{"compound": "gas-phase reaction Ni(allyl)(hfac) → Ni(allyl) + hfac", "system": "hfac: hexafluoroacetylacetonato", "method": "ωB97M(2)//PBE0-D3(BJ)", "remark": "not checked against measurements", "BDE at 298 K [kJ/mol]": 535.7}
{"compound": "the gas-phase reaction GaCl3(py) → GaCl3 + pyridine", "system": "py: pyridine", "method": "ωB97M(2)//PBE0-D3(BJ)", "remark": "this method missed its lab check", "BDE at 298 K [kJ/mol]": 147.5}
{"compound": "gas-phase reaction SbFCl2 → SbCl2 + F", "method": "r²SCAN-D4//PBE0-D3(BJ)", "BDE at 298 K [kJ/mol]": 453.2}
{"compound": "the gas-phase reaction Ir(Me-amd)(cod) → Ir(Me-amd) + cod", "system": "Me-amd: N,N'-dimethylacetamidinato, cod: 1,5-cyclooctadiene", "method": "r²SCAN-D4//PBE0-D3(BJ)", "remark": "not checked against measurements", "BDE at 298 K [kJ/mol]": 492.6}
{"compound": "gas-phase reaction BF3(NH2Me) → BF3 + MeNH2", "method": "r²SCAN-D4//PBE0-D3(BJ)", "remark": "this method missed its lab check", "BDE at 298 K [kJ/mol]": 109.9}
{"compound": "gas-phase reaction SnMe(NMe2)3 → SnMe(NMe2)2 + NMe2", "method": "ωB97M(2)//PBE0-D3(BJ)", "remark": "not checked against measurements", "BDE at 298 K [kJ/mol]": 257.3}
{"compound": "gas-phase reaction SiCl(NMe2)3 → SiCl(NMe2)2 + NMe2", "method": "ωB97M-V//PBE0-D3(BJ)", "remark": "not checked against measurements", "BDE at 298 K [kJ/mol]": 418.4, "reaction Gibbs energy, ΔrG, at T = 298 K and p = 1 bar [kJ/mol]": 360, "reaction Gibbs energy, ΔrG, at T = 500 K and p = 1 bar [kJ/mol]": 319, "reaction Gibbs energy, ΔrG, at T = 700 K and p = 1 bar [kJ/mol]": 279}
{"compound": "gas-phase reaction ZrCl3Br → ZrCl2Br + Cl", "method": "ωB97M-V//PBE0-D3(BJ)", "remark": "not checked against measurements", "BDE at 298 K [kJ/mol]": 471.9, "reaction Gibbs energy, ΔrG, at T = 298 K and p = 1 bar [kJ/mol]": 430, "reaction Gibbs energy, ΔrG, at T = 500 K and p = 1 bar [kJ/mol]": 401, "reaction Gibbs energy, ΔrG, at T = 700 K and p = 1 bar [kJ/mol]": 372}